DFT results

According to DFT-HSE06, zirconium on the aluminum site (Zr<sub>Al</sub>) in α-Al<sub>2</sub>O<sub>3</sub> (R-3c) has a total magnetisation (charge state +1) of 0 μ_B, a total magnetisation (charge state 0) of 1 μ_B and a total magnetisation (charge state -1) of 2 μ_B.
According to DFT-HSE06, In on Hf's site next to interstitial F in monoclinic HfO2 (P21/c) (remark: In_Hf–F_i can rearrange into a lower defect) has a total magnetisation (charge state -2) of 0 μ_B.
At the DFT-HSE06 level, the zirconium-fluorine pair (Zr<sub>Si</sub>–F<sub>i</sub>) in alpha-quartz O<sub>2</sub>Si (P3<sub>2</sub>21) (remark: Zr_Si–F_i(+1) can rearrange into a lower defect; Zr_Si–F_i can rearrange into a lower defect; the host may rearrange around Zr_Si–F_i(+1)) shows a total magnetisation (charge state +1) of 0 μ_B.